We ran r2SCAN+rVV10 on the reaction N2H4 → NHNH2* + H* (dissociative adsorption) on bare RuO2(110) (1.18 nm² cell) (remark: r2SCAN+rVV10's magnetism here may be an artefact) and found that its net charge of the reacting Ru atom from Bader analysis of the transition state is 1.79 e, its net charge of the reacting O atom from Bader analysis of the transition state is -1.02 e, its net charge of the reacting N atom from Bader analysis of the transition state is -0.76 e and its net charge of the reacting H atom from Bader analysis of the transition state is 0.57 e.